DFT results

Formula & Symmetry & System & Functional & Remark & Result & expt. \\
\hline
SnZrS₂TeSe & Pc & 2/2 superlattice & DFT-PBEsol & - & formation energy per atom -0.8 eV atom⁻¹ & - \\
Pt2Mo-type VNi2 & Immm & - & PET-OMat-S (machine-learned potential) & - & B_0 199 GPa & - \\
2H-SnS2 & P-3m1 & - & v2-sregTM & - & calculated bandgap energy 1.8 eV & band gap = 2.22 eV (hexagonal, 300 K) \\
RuIrNi4Al2C & P4mm & 1 + 1 superlattice & PET-OMat-S (machine-learned potential) & - & V/N 12 Å^3/atom & - \\
NbTaLu₂O₈ & C2 & 1/1 superlattice & DFT-HSE06 & - & formation energy per atom -3.3 eV atom⁻¹ & - \\
AlTi₂HfN & Cmcm & - & DFT-PBEsol & - & formation energy per atom -1.1 eV atom⁻¹ & - \\
MnP-type NiSi & - & - & DFT-HSE06 & - & calculated bandgap energy 0.0 eV & band gap = 0 eV (metallic, no gap) \\
fluorite-type Al₂Pt & Fm3̄m & - & DFT-PBEsol & - & B_0 139 GPa & - \\
Co₂AsTe₂ & - & atomically thin sheet, bilayer, 0° twist, Te atop Co & HSE06+D3(BJ) & - & calculated bandgap energy 0.0 eV & - \\
PbAgSm & P6₃mc & - & DFT-PBEsol & - & V/N 25 Å^3/atom & - \\
PtPdNiGa & Pmmm & - & PET-OMat-S (machine-learned potential) & - & Voigt–Reuss–Hill shear modulus 62.35 GPa; polycrystalline Young's modulus (Hill) 167.7 GPa; VRH Poisson's ratio 0.345; longitudinal acoustic velocity (polycrystalline average) 4.536 km/s; isotropic aggregate V_S 2.209 km/s; θ_D^el 306.8 K & - \\
CuAgRbCsTe₂ & P6̄m2 & 2/2 superlattice & DFT-r2SCAN & - & V/N 35 Å^3/atom & - \\
FeV₂ & I4/mmm & - & LDA (VWN) & - & total magnetic moment per atom 0.0 μB per atom & - \\
Ga₂Mn₂Se₅ & - & atomically thin sheet & BEEF-vdW & not the ground state & density of states N(E) averaged over approximately E_F ± 0.2 eV 0.205 states/eV per atom; maximum local spin moment 4.291 μ_B & - \\
Ga₄LaCa & F4̄3m & - & MACE-MPA-0 (machine-learned potential) & - & V/N 21 Å^3/atom & - \\
A15 Mo3Sn & Pm-3n & - & DFT-PBEsol & - & formation energy per atom 0.0 eV atom⁻¹ & - \\